formula, case, method, remark, titanium 2p3/2 electron binding energy below the Fermi level after calibration against a single experimental peak [eV]
bare C54-TiSi2(001), "surface Ti atom (bonded to 8 Si, and to Cl of the adsorbate; level with the adsorbate-free surface's top heavy atom) beside intact adsorbed HCl, coverage 0.64 per nm²", r2SCAN ΔSCF on r2SCAN+rVV10 geometries, "its lab check passed, but had no case like this; the thin slab distorts; the surface is metastable, as it has a lower form; its calibration, in a metal, may not carry over; at best metastable, as a reacted form is lower", 453.88
bare TiN(100) surface, "surface Ti atom (bonded to 5 N, and to N of the adsorbate; 0.1 Å below the adsorbate-free surface's top heavy atom) beside intact adsorbed BuNH2, coverage 0.86 per nm²", r2SCAN ΔSCF on r2SCAN+rVV10 geometries, "its lab check passed, but had no case like this; its calibration, in a metal, may not carry over", 454.88